formula & space group & case & functional & result \\
\hline
MoGe2 & Pnma & element: Ge & a learned potential, harmonic, on a structure that the potential relaxed and DFT didn't & wavenumber of the lowest-lying q = 0 optical phonon computed with an ML potential (negative for an unstable mode) 114 cm⁻¹; highest Γ-point phonon frequency without LO-TO splitting (machine-learning potential) 303 cm⁻¹; lowest cell-doubling zone-boundary phonon frequency (MLIP, imaginary modes shown as negative) 71 cm⁻¹; imaginary soft-mode frequency from an ML potential (most negative value, 0 if none) 0 cm⁻¹; highest phonon frequency from a machine-learned interatomic potential 325 cm⁻¹; average vibrational frequency calculated with a machine-learned force field 205 cm⁻¹ \\
CaTiN$_2$ & Pmmn & - & a learned potential, harmonic, on a structure that the potential relaxed and DFT didn't & wavenumber of the lowest-lying q = 0 optical phonon computed with an ML potential (negative for an unstable mode) 128 cm⁻¹; highest Γ-point phonon frequency without LO-TO splitting (machine-learning potential) 846 cm⁻¹; lowest cell-doubling zone-boundary phonon frequency (MLIP, imaginary modes shown as negative) 72 cm⁻¹; imaginary soft-mode frequency from an ML potential (most negative value, 0 if none) 0 cm⁻¹; highest phonon frequency from a machine-learned interatomic potential 876 cm⁻¹; average vibrational frequency calculated with a machine-learned force field 377 cm⁻¹ \\
CaRhBeSi$_2$ & P4/nmm & element: Be & a learned potential, harmonic, on a structure that the potential relaxed and DFT didn't & wavenumber of the lowest-lying q = 0 optical phonon computed with an ML potential (negative for an unstable mode) -90 cm⁻¹; highest Γ-point phonon frequency without LO-TO splitting (machine-learning potential) 497 cm⁻¹; lowest cell-doubling zone-boundary phonon frequency (MLIP, imaginary modes shown as negative) -93 cm⁻¹; imaginary soft-mode frequency from an ML potential (most negative value, 0 if none) -93 cm⁻¹; highest phonon frequency from a machine-learned interatomic potential 497 cm⁻¹ \\
Hf$_4$ZrH$_5$ & P4$_2$/m & element: H & a learned potential, harmonic, on a structure that the potential relaxed and DFT didn't & wavenumber of the lowest-lying q = 0 optical phonon computed with an ML potential (negative for an unstable mode) 88 cm⁻¹; highest Γ-point phonon frequency without LO-TO splitting (machine-learning potential) 1384 cm⁻¹; lowest cell-doubling zone-boundary phonon frequency (MLIP, imaginary modes shown as negative) 50 cm⁻¹; imaginary soft-mode frequency from an ML potential (most negative value, 0 if none) 0 cm⁻¹; highest phonon frequency from a machine-learned interatomic potential 1394 cm⁻¹; average vibrational frequency calculated with a machine-learned force field 712 cm⁻¹ \\
Na3PO4 & Cc & - & a learned potential, harmonic, on a structure that the potential relaxed and DFT didn't & wavenumber of the lowest-lying q = 0 optical phonon computed with an ML potential (negative for an unstable mode) -64 cm⁻¹; highest Γ-point phonon frequency without LO-TO splitting (machine-learning potential) 1088 cm⁻¹; lowest cell-doubling zone-boundary phonon frequency (MLIP, imaginary modes shown as negative) -32 cm⁻¹; imaginary soft-mode frequency from an ML potential (most negative value, 0 if none) -64 cm⁻¹; highest phonon frequency from a machine-learned interatomic potential 1125 cm⁻¹ \\
PdZr3S6 & P31m & - & a learned potential, harmonic, on a structure that the potential relaxed and DFT didn't & wavenumber of the lowest-lying q = 0 optical phonon computed with an ML potential (negative for an unstable mode) 93 cm⁻¹; highest Γ-point phonon frequency without LO-TO splitting (machine-learning potential) 414 cm⁻¹; lowest cell-doubling zone-boundary phonon frequency (MLIP, imaginary modes shown as negative) 29 cm⁻¹; imaginary soft-mode frequency from an ML potential (most negative value, 0 if none) 0 cm⁻¹; highest phonon frequency from a machine-learned interatomic potential 433 cm⁻¹; average vibrational frequency calculated with a machine-learned force field 221 cm⁻¹ \\
LiLuO2 & I41/amd & element: Li & a learned potential, harmonic, on a structure that the potential relaxed and DFT didn't & wavenumber of the lowest-lying q = 0 optical phonon computed with an ML potential (negative for an unstable mode) 123 cm⁻¹; highest Γ-point phonon frequency without LO-TO splitting (machine-learning potential) 540 cm⁻¹; lowest cell-doubling zone-boundary phonon frequency (MLIP, imaginary modes shown as negative) 66 cm⁻¹; imaginary soft-mode frequency from an ML potential (most negative value, 0 if none) 0 cm⁻¹; highest phonon frequency from a machine-learned interatomic potential 700 cm⁻¹; average vibrational frequency calculated with a machine-learned force field 306 cm⁻¹ \\
Ca3Y5Al4 & P4/mmm & element: Ca & PET-MAD, harmonic, on a structure that the potential relaxed and DFT didn't & wavenumber of the lowest-lying q = 0 optical phonon computed with an ML potential (negative for an unstable mode) 40 cm⁻¹; highest Γ-point phonon frequency without LO-TO splitting (machine-learning potential) 235 cm⁻¹; lowest cell-doubling zone-boundary phonon frequency (MLIP, imaginary modes shown as negative) 15 cm⁻¹; imaginary soft-mode frequency from an ML potential (most negative value, 0 if none) 0 cm⁻¹; highest phonon frequency from a machine-learned interatomic potential 264 cm⁻¹; average vibrational frequency calculated with a machine-learned force field 152 cm⁻¹ \\